r2SCAN+rVV10 with HSE06 band edges predicts that a film of Zn(0001) on Nb2O5(100) (B-type pentoxide structure) has an n-SBH of 0.347 eV. r2SCAN+rVV10 with HSE06 band edges gives MgAg(111) [Pm-3m] on BaSi2O5(100) [Pnma] (remark: this method failed a lab check: a barrier's change between two metals on one substrate) an n-SBH of 1.17 eV and a p-SBH of 5.51 eV.